When LaNiC (P4_2/mmc) is calculated with r²SCAN, the L* (CIELAB colour) is 72, the a* is -5, the CIELAB b* (+ yellow, − blue) is 1 and the CIELAB chroma is 5.